Compound & Space group & System & Functional & Result \\
\hline
NbTaC2 & P4/mmm & - & DFT (PBE) & unit-cell parameter a 3.170 Å; c-axis lattice parameter 4.464 Å; ρ 11.03 g cm⁻³; average distance from each atom to its closest neighbor 2.232 Å; min. internuclear distance 2.232 Å \\
ordered In0.4Ga0.6P & Cm, #8 & - & DFT (PBE) & unit-cell parameter a 13.30 Å; unit-cell edge length b 4.012 Å; c-axis lattice parameter 9.857 Å; conventional unit-cell parameter β 119.3 deg \\
Bi2O2S & I4/mmm, #139 & N_{O}, on 1 of 10 sublattice sites & DFT (PBEsol) & unit-cell parameter a 3.833 Å; c-axis lattice parameter 11.94 Å; avg. dopant–NN distance (4 neighbors) 2.242 Å; volumetric strain based on volume per atom 0.595 % \\
CoCu3 & C2/c & - & DFT (PBEsol) & unit-cell parameter a 5.026 Å; unit-cell edge length b 10.04 Å; c-axis lattice parameter 4.291 Å; ρ 9.346 g cm⁻³; average distance from each atom to its closest neighbor 2.455 Å; conventional unit-cell parameter β 125.0 deg \\
Ga3PO7 & R3m, #160 & N_{O} (1-fold site), on 1 of 21 sublattice sites & DFT (PBEsol) & unit-cell parameter a 7.935 Å; c-axis lattice parameter 6.779 Å; ⟨dNN⟩ at the dopant site 1.638 Å; volumetric strain based on volume per atom 0.680 % \\
CoPdSi2 & P21 & - & DFT (PBE) & unit-cell parameter a 4.640 Å; unit-cell edge length b 4.663 Å; c-axis lattice parameter 4.653 Å; ρ 7.310 g cm⁻³; average distance from each atom to its closest neighbor 2.400 Å; conventional unit-cell parameter β 91.85 deg \\
GaP & P3m1 & - & DFT (PBE) & unit-cell parameter a 3.882 Å; c-axis lattice parameter 6.390 Å \\
Sn3SiGe2 & Imm2 & - & DFT (PBEsol) & unit-cell parameter a 4.262 Å; unit-cell edge length b 4.290 Å; c-axis lattice parameter 18.30 Å \\
CrSiTe3 & R-3 & Ag substituting for Cr, 1 in 6 & rev-vdW-DF2 & unit-cell parameter a 6.834 Å; c-axis lattice parameter 20.38 Å; avg. dopant–NN distance (6 neighbors) 2.905 Å; volumetric strain based on volume per atom 0.450 % \\
Bi3SbSTe5 & P1 & - & PBE+D3(BJ) & unit-cell parameter a 4.302 Å; unit-cell edge length b 7.440 Å; c-axis lattice parameter 10.25 Å \\
Ta2TiC3 & C2/m, #12 & Ge_{C} (next to 6 Ta), -0.75% equibiaxial strain in (11-20) ∥ cubic {110}, replacing 1 in every 12 & DFT (PBE) & unit-cell parameter a 5.399 Å; unit-cell edge length b 3.247 Å; c-axis lattice parameter 7.603 Å; avg. dopant–NN distance (6 neighbors) 2.428 Å; volumetric strain based on volume per atom 2.962 % \\
ZnIn6GeN8 & P3m1, #156 & - & DFT (PBE) & unit-cell parameter a 6.996 Å; c-axis lattice parameter 5.656 Å \\
ordered SrZr0.5Ti0.5O3 & I4/m, #87 & Nb_{Zr}, on 1 of 4 sublattice sites & DFT (PBEsol) & unit-cell parameter a 5.607 Å; c-axis lattice parameter 8.058 Å; avg. dopant–NN distance (6 neighbors) 1.999 Å; volumetric strain based on volume per atom -0.721 % \\
ScN & I4/mmm, #139 & Si_{N}, -1% biaxial strain in the (001) plane, 1/16 doping & DFT (PBEsol) & unit-cell parameter a 3.126 Å; c-axis lattice parameter 4.597 Å; avg. dopant–NN distance (6 neighbors) 2.402 Å; volumetric strain based on volume per atom 2.175 % \\
Ta2Mo2CN & I-4m2 & Ti substituting for Mo, 1 in 10 & DFT (PBEsol) & unit-cell parameter a 4.333 Å; c-axis lattice parameter 8.053 Å; avg. dopant–NN distance (3 neighbors) 2.113 Å; volumetric strain based on volume per atom 0.338 % \\
GeSi5 & P-1, #2 & C_{Ge}, on 1 of 4 sublattice sites & DFT (PBEsol) & unit-cell parameter a 3.808 Å; unit-cell edge length b 6.596 Å; c-axis lattice parameter 10.05 Å; avg. dopant–NN distance (4 neighbors) 2.044 Å; volumetric strain based on volume per atom -5.274 % \\